Computed values

CaCoNiPb2 (space group P4_2/mmc); r2SCAN meta-GGA; volume 22 Å³/atom
YZrPt2 (space group P4/mmm); r2SCAN meta-GGA; bulk modulus 135 GPa
Nb2MoSe2Te4 (space group P3m1); r2SCAN-L (remark: doubtful: it includes the strain energy of another functional's geometry); energy of formation -0.5 eV/atom
MoCo4Al5 (space group P4/mmm); DFT (PBEsol); volume 12 Å³/atom
stannite Cu2CoSnS4; WC (remark: not the ground state); density of states within about 0.2 eV of the Fermi level 0.465 states/eV per atom; spin polarisation near the Fermi level -46.56 %; largest spin moment on one atom 1.742 μB
MnSiN2 (space group P63/mmc); DFT (PBEsol) (remark: not the ground state); lowest optical phonon at the zone centre (negative if imaginary) 111.2 cm⁻¹
K7AgO4 (space group Imm2); HSE06 hybrid DFT; calculated band gap 1.6 eV
Ru12AlSi3 (space group P4/mmm); MACE-MPA-0 (machine-learned potential); volume 14 Å³/atom